Calculated properties

formula	symmetry	method	total magnetic moment per atom [μB/atom]
CsCdPO₄ (cesium cadmium phosphate)	No. 173	r2SCAN+rVV10	0.0
CrIr₃	No. 221	PBE	0.3
Pb3Bi	Pm-3m	r2SCAN+rVV10	0.0
Li₂TiN₂	No. 164	r2SCAN	0.0